We ran r²SCAN+SOC on NiAs-type scandium monotelluride and found that its D(E) averaged from about 0.4 eV below to about 0.4 eV above E<sub>F</sub> is 0.749 states/eV per atom.
When a neutral selenium vacancy (6-fold site) in orthorhombic Ag<sub>5</sub>SrSe<sub>4</sub> (Immm, no. 71) (periodic cell with 30 atoms) is calculated with HSE06 hybrid DFT, the D(E) averaged from about 0.4 eV below to about 0.4 eV above E<sub>F</sub> is 0.309 states/eV per atom.
We ran mBEEF on an iron-for-tungsten substitution in tetragonal calcium wolframate (CaWO<sub>4</sub>) (I4<sub>1</sub>/a, no. 88) (25% Fe doping) and found that its total spin moment per cell is 2 μB and its maximum site-projected spin moment is 1.271 μB.
We ran r2SCAN meta-GGA on a (010)-oriented surface of lapieite (NiCuSbS<sub>3</sub>) (t<sub>film</sub> = 7.4 Å) and found that its E<sub>vac</sub> − E<sub>CBM</sub> is 5.2 eV.
When a neutral H interstitial in Na2SrPbCl6 (R3) (40-atom cell) is calculated with r2SCAN meta-GGA, the computed maximum bandgap in the neighbourhood of the Fermi energy is 3.441 eV and the computed energy gap between occupied and unoccupied states is 1.258 eV.
We ran r²SCAN+D3(BJ) on a tantalum-for-hafnium substitution in 1T-hafnium(IV) telluride (P-3m1, no. 164) (1/9 substitution) and found that its lattice parameter along the a axis is 3.934 Å, its cell length c is 6.768 Å, its average distance from the dopant site to its 6 nearest neighbors is 2.820 Å and its change in average atomic volume is -1.905 %.
When the (010) surface of TaWMo2 (Imm2) (9.0 Å film) is calculated with HISS, the computed E<sub>gap</sub> is 0.0 eV.
When the (110) surface of MnO2 (I4/m) (13.7 Å film) is calculated with r2SCAN meta-GGA (remark: not the ground state), the VBM depth below vacuum is 7.4 eV.
We ran r2SCAN meta-GGA on As substituting for Au in Au (Fm-3m) (1 in 27) and found that its D(E) averaged from about 0.4 eV below to about 0.4 eV above E<sub>F</sub> is 0.258 states/eV per atom.
We ran r²SCAN+SOC on tetragonal InPt<sub>2</sub>Mg (I4/mmm, no. 139) and found that its D(E) averaged from about 0.4 eV below to about 0.4 eV above E<sub>F</sub> is 0.275 states/eV per atom.
We ran r2SCAN meta-GGA on the (110) surface of Bi2OSF2 (Pmc21) (6.9 Å film) and found that its specific surface energy is 0.3 J m⁻².
When tetragonal PtCo<sub>3</sub> (100) (I4/mmm, no. 139) (t<sub>film</sub> = 3.6 Å) is calculated with r²SCAN+SOC, the work function φ is 4.7 eV.
We ran DFT (PBEsol) on a tungsten-for-titanium substitution (site 2 of 2) in orthorhombic CrTi<sub>3</sub>N<sub>4</sub> (Pmmm, no. 47) (1/12 substitution) (remark: doubtful) and found that its total spin moment per cell is 8.434 μB.
When monoclinic Mo<sub>3</sub>Hf<sub>2</sub>Ge<sub>4</sub> (100) (P2<sub>1</sub>/c, no. 14) (t<sub>film</sub> = 12.8 Å) is calculated with r2SCAN meta-GGA, the D(E) averaged from about 0.2 eV below to about 0.2 eV above E<sub>F</sub> is 0.602 states/eV per atom.
When a neutral gallium vacancy (site 3 of 3) in tetragonal Ga<sub>4</sub>Zn<sub>3</sub>Sr<sub>2</sub>Si (P-4m2, no. 115) (30-atom simulation cell, with respect to the elemental phases) is calculated with DFT (PBEsol), the ΔE<sub>f</sub> is 1.2 eV.
When hexagonal Al<sub>3</sub>NiPt<sub>2</sub>Hf<sub>3</sub> (P-62m, no. 189) is calculated with MACE-MPA-0 (machine-learned potential), the lowest Γ-point phonon frequency excluding acoustic modes (imaginary reported as negative) is 90.63 1/cm.